Re2SeTe3 [P-1], neutral Re interstitial, 36-atom cell, from the pure elements by HSE06 (remark: doubtful: it includes the strain energy of another functional's geometry) => E_f 4.7 eV
W4MnCr7Ge2Si2 [Fmm2] by r2SCAN => magnetization M 0.6 μB per atom